Calculated properties

## lutetium orthotantalate (Pnc2)
DFT (PBEsol) results
GH: 35.94 GPa
Young's modulus (Voigt–Reuss–Hill average): 98.89 GPa
Poisson's ratio (Voigt–Reuss–Hill average): 0.376
polycrystalline longitudinal sound velocity: 4.378 km/s
vt (polycrystal): 1.953 km/s

## hafnium germanate (I-4m2)
PET-OMat-S (machine-learned potential) results
GH: 57.71 GPa
Young's modulus (Voigt–Reuss–Hill average): 155.9 GPa
second-order elastic constant C11: 299.7 GPa
second-order elastic constant C12: 101.6 GPa
second-order elastic constant C13: 131.9 GPa
second-order elastic constant C33: 236.8 GPa

## WZ indium monophosphide
BLYP results
GH: 29.42 GPa
Young's modulus (Voigt–Reuss–Hill average): 73.34 GPa
second-order elastic constant C11: 91.66 GPa
second-order elastic constant C12: 31.96 GPa
second-order elastic constant C13: 20.65 GPa
second-order elastic constant C33: 103.7 GPa
experimental value: InP (zincblende, F-43m): shear modulus 36.5 GPa (isotropic polycrystal average), Young's modulus 92 GPa (single crystal, 300 K, any direction within (111) plane, derived from measured elastic constants, ultrasound velocity)

## Ga3AlAsSb3 (P3m1)
MACE-MPA-0 (machine-learned potential) results
GH: 26.68 GPa
Young's modulus (Voigt–Reuss–Hill average): 68.42 GPa
second-order elastic constant C11: 88.15 GPa
second-order elastic constant C12: 37.79 GPa
second-order elastic constant C13: 27.86 GPa
second-order elastic constant C33: 108.3 GPa

## HfPt7Si8 (Pm)
MACE-MPA-0 (machine-learned potential) results
GH: 53.14 GPa
Young's modulus (Voigt–Reuss–Hill average): 144.5 GPa
Poisson's ratio (Voigt–Reuss–Hill average): 0.359
polycrystalline longitudinal sound velocity: 4.548 km/s
vt (polycrystal): 2.131 km/s
Debye temperature from elastic constants: 285.3 K

## GeSi9 (R3m)
PET-OMat-S (machine-learned potential) results
GH: 58.91 GPa
Young's modulus (Voigt–Reuss–Hill average): 143.3 GPa
second-order elastic constant C11: 170.7 GPa
second-order elastic constant C12: 45.52 GPa
second-order elastic constant C13: 36.47 GPa
second-order elastic constant C33: 178.5 GPa

## AlAs2B (P3m1)
PET-OMat-S (machine-learned potential) results
GH: 60.93 GPa
Young's modulus (Voigt–Reuss–Hill average): 146.4 GPa
second-order elastic constant C11: 146.3 GPa
second-order elastic constant C12: 39.15 GPa
second-order elastic constant C13: 34.93 GPa
second-order elastic constant C33: 238.4 GPa

## Li6MgO4 (P63mc)
MACE-MPA-0 (machine-learned potential) results
GH: 30.84 GPa
Young's modulus (Voigt–Reuss–Hill average): 82.07 GPa
second-order elastic constant C11: 117.3 GPa
second-order elastic constant C12: 81.99 GPa
second-order elastic constant C13: 38.80 GPa
second-order elastic constant C33: 172.7 GPa

## lithium aluminum ditelluride (R-3m)
PET-OMat-S (machine-learned potential) results
GH: 20.35 GPa
Young's modulus (Voigt–Reuss–Hill average): 51.01 GPa
second-order elastic constant C11: 77.26 GPa
second-order elastic constant C12: 23.83 GPa
second-order elastic constant C13: 15.77 GPa
second-order elastic constant C33: 52.62 GPa

## PbZrO3 (Pm-3m), at 5 GPa
BLYP results
GH: 80.36 GPa
Young's modulus (Voigt–Reuss–Hill average): 207.9 GPa
second-order elastic constant C11: 311.1 GPa
second-order elastic constant C12: 96.66 GPa
second-order elastic constant C44: 66.18 GPa
experimental value: PbZrO3 (cubic perovskite, Pm-3m) at ambient pressure: C11 180 GPa (single crystal, paraelectric phase, just above Tc, slightly clamped, Brillouin light scattering), C44 62.6 GPa (single crystal, paraelectric phase, close to the antiferroelectric transition temperature, Brillouin light scattering)

## In4O8Si (C2/m)
MACE-MPA-0 (machine-learned potential) results
GH: 39.58 GPa
Young's modulus (Voigt–Reuss–Hill average): 104.5 GPa
Poisson's ratio (Voigt–Reuss–Hill average): 0.320
polycrystalline longitudinal sound velocity: 5.093 km/s
vt (polycrystal): 2.621 km/s
Debye temperature from elastic constants: 365.7 K

## HfNbC2 (P4/mmm)
PET-OMat-S (machine-learned potential) results
GH: 178.0 GPa
Young's modulus (Voigt–Reuss–Hill average): 434.2 GPa
second-order elastic constant C11: 488.5 GPa
second-order elastic constant C12: 169.8 GPa
second-order elastic constant C13: 112.0 GPa
second-order elastic constant C33: 555.4 GPa